ZnCu<sub>3</sub>S<sub>4</sub> in No. 215 by LDA (remark: doubtful) → mixing enthalpy with respect to F-43m ZnS and F-43m CuS 33.70 meV per atom